Calculated properties

Formula	System	Functional	Remark	Result
gaseous TiMe4	name: tetramethyltitanium	PBE0-D3(BJ)//ωB97X-D3(BJ)	not checked against measurements	vertical ionization energy 9.20 eV; adiabatic ionization energy (the cation is rearranged) 7.00 eV; vertical electron affinity 0.13 eV; adiabatic electron affinity 0.65 eV; anion vertical detachment energy 1.01 eV
gaseous Ir(dmae)	name: (2-dimethylaminoethoxo)iridium	ωB97M-V//ωB97X-D3(BJ)	not checked against measurements	vertical ionization energy 6.19 eV; adiabatic ionization energy 6.08 eV; vertical electron affinity 0.09 eV
gaseous P(OMe)2	name: dimethoxophosphorus	CCSD(T)//ωB97X-D3(BJ)	not checked against measurements	vertical ionization energy 7.53 eV; adiabatic ionization energy 6.43 eV; vertical electron affinity 0.30 eV; adiabatic electron affinity 0.60 eV; anion vertical detachment energy 0.83 eV
gaseous Si(CF3)Cl	name: chloro(trifluoromethyl)silicon	ωB97M-V//ωB97X-D3(BJ)	not checked against measurements	vertical ionization energy 10.00 eV; adiabatic ionization energy 9.52 eV; vertical electron affinity 1.40 eV; anion vertical detachment energy 1.84 eV
gaseous Zr(iPr)(OMe)3	name: isopropyltrimethoxozirconium	r²SCAN-D4//ωB97X-D3(BJ)	not checked against measurements	vertical ionization energy 7.54 eV; adiabatic ionization energy 6.82 eV
gaseous Si(SiMe3)F2	name: difluoro(trimethylsilyl)silicon	r²SCAN-D4//ωB97X-D3(BJ)	not checked against measurements	vertical ionization energy 7.74 eV; vertical electron affinity 0.75 eV; adiabatic electron affinity 1.36 eV; anion vertical detachment energy 1.83 eV
gaseous GeMe3(CH2Ph)	name: (benzyl)trimethylgermane	PBE0-D3(BJ)//ωB97X-D3(BJ)	not checked against measurements	vertical ionization energy 8.08 eV; adiabatic ionization energy 7.62 eV
gaseous In(OEt)	name: ethoxoindium	ωB97M-V//ωB97X-D3(BJ)	not checked against measurements	vertical ionization energy 8.62 eV; adiabatic ionization energy 8.18 eV; adiabatic electron affinity 0.15 eV; anion vertical detachment energy 0.21 eV
gaseous Nb(OMe)2	name: dimethoxoniobium	B2GP-PLYP-D3(BJ)//ωB97X-D3(BJ)	not checked against measurements	vertical ionization energy 6.73 eV; adiabatic ionization energy 6.66 eV
gaseous NbF5(NH3)	name: amminepentafluoroniobium	r²SCAN-D4//ωB97X-D3(BJ)	not checked against measurements	vertical ionization energy 12.53 eV; adiabatic ionization energy (the cation is in loosely held pieces) 10.35 eV; vertical electron affinity 0.51 eV; adiabatic electron affinity 0.97 eV; anion vertical detachment energy 1.53 eV
gaseous Ta(OEt)5	name: pentaethoxotantalum	ωB97M-V//ωB97X-D3(BJ)	not checked against measurements	vertical ionization energy 9.51 eV; adiabatic ionization energy 8.05 eV
gaseous ZrCl3(acac)	name: (acetylacetonato)trichlorozirconium	B2GP-PLYP-D3(BJ)//ωB97X-D3(BJ)	not checked against measurements	vertical ionization energy 9.74 eV; adiabatic ionization energy 9.15 eV; vertical electron affinity 1.12 eV; adiabatic electron affinity 1.66 eV; anion vertical detachment energy 2.14 eV
gaseous GaH2(AsH3)	name: (arsine)dihydridogallium	r²SCAN-D4//ωB97X-D3(BJ)	not checked against measurements	vertical ionization energy 6.97 eV; adiabatic ionization energy 6.12 eV; vertical electron affinity 0.53 eV; adiabatic electron affinity 1.09 eV; anion vertical detachment energy 1.44 eV
gaseous Sn(iPr)	name: isopropyltin	r²SCAN-D4//ωB97X-D3(BJ)	not checked against measurements	vertical ionization energy 6.75 eV; adiabatic ionization energy 6.62 eV; vertical electron affinity 1.06 eV; adiabatic electron affinity 1.18 eV; anion vertical detachment energy 1.17 eV
gaseous GeMe2F2	name: difluorodimethylgermane	r²SCAN-D4//ωB97X-D3(BJ)	not checked against measurements	vertical ionization energy 10.83 eV; adiabatic ionization energy 10.25 eV
gaseous SbOCl	name: chlorooxoantimony	PBE0-D3(BJ)//ωB97X-D3(BJ)	not checked against measurements	vertical ionization energy 10.17 eV; adiabatic ionization energy 9.83 eV; vertical electron affinity 1.75 eV; adiabatic electron affinity 1.98 eV; anion vertical detachment energy 2.12 eV
gaseous SbBr2(NH2)	name: amidodibromoantimony	ωB97M-V//ωB97X-D3(BJ)	not checked against measurements	vertical ionization energy 9.80 eV; adiabatic ionization energy 9.21 eV; vertical electron affinity 0.30 eV; adiabatic electron affinity 1.83 eV; anion vertical detachment energy 3.06 eV
gaseous Si(OMe)2(OiPr)	name: isopropoxodimethoxosilicon	ωB97M-V//ωB97X-D3(BJ)	not checked against measurements	vertical ionization energy 7.40 eV; adiabatic ionization energy 5.78 eV; vertical electron affinity 0.60 eV; adiabatic electron affinity 1.57 eV; anion vertical detachment energy 2.40 eV
gaseous NiOBr	name: bromooxonickel	CCSD(T)//ωB97X-D3(BJ)	not checked against measurements	vertical ionization energy 10.54 eV; adiabatic ionization energy (the cation is rearranged) 10.05 eV; vertical electron affinity 3.59 eV; adiabatic electron affinity 3.57 eV; anion vertical detachment energy 3.66 eV
gaseous InMe2(SiCl3)	name: dimethyl(trichlorosilyl)indium	r²SCAN-D4//ωB97X-D3(BJ)	not checked against measurements	vertical ionization energy 8.70 eV; adiabatic ionization energy 7.90 eV; vertical electron affinity 0.74 eV; adiabatic electron affinity 1.39 eV; anion vertical detachment energy 2.17 eV
gaseous SiHClBr2	name: dibromochlorosilane	CCSD(T)//ωB97X-D3(BJ)	-	vertical ionization energy 11.01 eV; adiabatic ionization energy 10.49 eV
gaseous Al(dmae)	name: (2-dimethylaminoethoxo)aluminium	ωB97M-V//ωB97X-D3(BJ)	not checked against measurements	vertical ionization energy 7.25 eV; adiabatic ionization energy 6.87 eV
gaseous ScCl2(NCO)	name: dichloro(isocyanato)scandium	PBE0-D3(BJ)//ωB97X-D3(BJ)	not checked against measurements	vertical ionization energy 10.75 eV; adiabatic ionization energy 10.53 eV; vertical electron affinity 1.61 eV; adiabatic electron affinity 1.87 eV; anion vertical detachment energy 2.23 eV
gaseous Si(iPr)F3	name: trifluoro(isopropyl)silane	r²SCAN-D4//ωB97X-D3(BJ)	not checked against measurements	vertical ionization energy 10.89 eV; adiabatic ionization energy 9.88 eV